amorphous SiO2 film surface with an areal OH density of 4.1/nm², HfCl4 adsorbed on a full inhibitor layer of HCOOH (bound by HCOOH + OH* → CHO2* + H2O; 4.1 per nm²), less one molecule per cell,, 1.45 nm² supercell / r2SCAN+rVV10 (remark: one patch of a glass that a learned potential made; the slab has a lower form) / shortest Cl–H distance between the molecule and the surface (Cl in the molecule, H in the surface): 2.12 Å / d(Hf_mol···O_inh), shortest: 2.24 Å / z-position of the precursor Hf relative to the top heavy atom of the undisturbed layer: 1.2 Å / Q_Bader(adsorbate): -0.04 e
amorphous HfO2 film surface with an areal OH density of 6.7/nm², HfCl4 adsorbed on a full inhibitor layer of pyrrole (bound by pyrrole + OH* → C4H4N* + H2O; 3.3 per nm²), 1.19 nm² supercell / r2SCAN+rVV10 (remark: one patch of a glass that a learned potential made) / shortest Cl–H distance between the molecule and the surface (Cl in the molecule, H in the surface): 2.40 Å / d(Hf_mol···C_inh), shortest: 2.66 Å / z-position of the precursor Hf relative to the top heavy atom of the undisturbed layer: 0.2 Å / Q_Bader(adsorbate): -0.11 e
amorphous Si3N4 with 4.3 NH2 and 4.3 NH per nm², HfCl4 adsorbed on a full inhibitor layer of butanal (bound by butanal → C4H8O*; 0.9 per nm²), 1.16 nm² cell / r2SCAN+rVV10 (remark: one patch of a glass that a learned potential made; the slab has a lower form) / shortest Cl–H distance between the molecule and the surface (Cl in the molecule, H in the surface): 2.17 Å / shortest Hf–N distance between the molecule and the surface (Hf in the molecule, N in the surface): 2.39 Å / z-position of the precursor Hf relative to the top heavy atom of the undisturbed layer: -2.7 Å / Q_Bader(adsorbate): -0.14 e